| crystal | symmetry | functional | states at the Fermi level [per eV per atom] |
|---|---|---|---|
| Ce2RuRh3P4 | P-4m2 | DFT-r2SCAN | 0.62 |
| Fe4Ni5 | I4/mmm | DFT-r2SCAN | 0.98 |